hexagonal Ca-Ga-Sn compound Ca6GaSn2 (P-62m) / r²SCAN / elastic stiffness C11: 69.2 GPa / elastic stiffness C12: 19.7 GPa / elastic stiffness C13: 20.2 GPa / elastic stiffness C33: 58.9 GPa / elastic stiffness C44: 29.1 GPa